NbFe2 in Fd-3m by r²SCAN -> bulk modulus B 178 GPa
beta-Co2As2O7 in C2/m by r²SCAN+U -> V_avg (vs. Li, lower cutoff 1.5 V) 2.75 V, Li storage capacity down to 1.5 V 371 mAh/g, ΔV/V0 after Li uptake to a lower cutoff of 1.5 V 32 %, proportion of total capacity available from complete Co reduction 76 %
Cd1 Ru3 W3 in Cm by r²SCAN (remark: the magnetic order is undecided) -> net magnetic moment μ 0.0 μ_B/atom
F4 In1 Ti1 in P2₁/c by r²SCAN+U -> ΔHf -3.0 eV/atom
Nb2VO7 in P21/c by the learned potential PET-OMATPES, at its own relaxed structure and not DFT's -> MLIP-relaxed volume 11.56 Å³ per atom, MLIP formation energy (MLIP-relaxed structures) -2.652 eV/atom, ML-potential decomposition energy (negative if stable, all structures relaxed with the same potential) 17 meV/atom
Cl1 Cu1 Te1 in Ibca by optB86b-vdW -> theoretical density 5.02 g/cc, formation energy with respect to competing phases 29 meV/atom
YMgAuO3 in P21/c by r²SCAN -> theoretical direct gap Eg^dir 2.75 eV
Fe3 Nb2 Sn1 in P6₃/mmc, double counting: fixed, bands: r2scan, kelvin: 600 by r²SCAN+DMFT at 600 K with a fixed double counting, paramagnetic -> DMFT spectral gap in the paramagnetic state 0.0 eV
K2 P1 Zn1 in R3̄m by HSE06 -> theoretical direct gap Eg^dir 1.85 eV
ZnInSbTe in R3m by r²SCAN+rVV10 -> bulk modulus B 47 GPa
Al1 Co2 Hf2 in P4/mbm by r²SCAN -> ΔHf -0.4 eV/atom
MnZr3N5 in P4/m by r²SCAN -> net magnetic moment μ 0.0 μ_B/atom